DFT results

crystal & symmetry & method & wire grid polariser extinction ratio (ER) at 193 nm [dB] & wire-grid pass-axis transmission (193 nm) [%] \\
\hline
InBi$_4$Te$_7$ & P$\bar{3}$m1 & Meep, on r2SCAN & 10.5 & 24 \\